Computed values

bare Pt(111) surface, one impact of a neutral 4 eV Xe atom, 45° off-normal incidence, aimed along a line 1.37 Å from one top-layer Pt atom and 0.74 Å from another, substrate temperature 0 K, depths relative to the highest substrate atom, negative above it; r2SCAN molecular dynamics (remark: one trajectory, not a mean); kinetic energy of the target slab 1.3 fs into the simulation 0.00 eV; kinetic energy of the target slab 27.2 fs into the simulation 0.00 eV; kinetic energy of the target slab 53.7 fs into the simulation 0.00 eV; kinetic energy of the target slab 80.2 fs into the simulation 0.00 eV; kinetic energy of the target slab 107.3 fs into the simulation 0.01 eV; kinetic energy of the target slab 136.3 fs into the simulation 0.18 eV
bare Si(100)-p(2×2) surface with asymmetric dimers, one impact of a neutral 12 eV He atom, target at 0 K, bombarded at normal incidence, line of incidence 1.79 Å from Si in the surface plane and 0.84 Å from Si 1.4 Å beneath it, depth zero at the highest host atom, negative on the vacuum side; r2SCAN molecular dynamics (remark: one trajectory, not a mean); kinetic energy of the target slab 18.8 fs into the simulation 0.55 eV; kinetic energy of the target slab 22.6 fs into the simulation 0.93 eV; kinetic energy of the target slab 28.7 fs into the simulation 1.54 eV; kinetic energy of the target slab 35.2 fs into the simulation 1.81 eV; kinetic energy of the target slab 41.9 fs into the simulation 1.52 eV; kinetic energy of the target slab 48.2 fs into the simulation 1.36 eV
bare Mo(110) surface, one impact of a neutral 5 eV Cl atom, incident perpendicular to a 0 K slab, targeted 0.1 Å from the uppermost Mo atom, undeflected path passing 0.10 Å from a top Mo atom and 1.47 Å from one 2.1 Å below the top, depths positive below and negative above the uppermost host atom; r2SCAN molecular dynamics (remark: one trajectory, not a mean); kinetic energy of the target slab 69.9 fs into the simulation 1.91 eV; kinetic energy of the target slab 89.8 fs into the simulation 1.79 eV; kinetic energy of the target slab 133.4 fs into the simulation 1.81 eV
monolayer MoS2, one impact of a neutral 15 eV Ar atom, incident along the normal, aimed at a point 0.1 Å from the highest atom, which is S, on a line that passes 0.10 Å from S at the top and 1.73 Å from Mo 1.6 Å below the top, slab at 0 K, depths below the host's highest atom, negative above it; r2SCAN molecular dynamics (remark: one trajectory, not a mean); kinetic energy of the target slab 1.3 fs into the simulation 0.00 eV; kinetic energy of the target slab 8.9 fs into the simulation 0.00 eV; kinetic energy of the target slab 16.7 fs into the simulation 0.02 eV; kinetic energy of the target slab 25.1 fs into the simulation 0.82 eV; kinetic energy of the target slab 29.4 fs into the simulation 2.48 eV; kinetic energy of the target slab 56.8 fs into the simulation 5.47 eV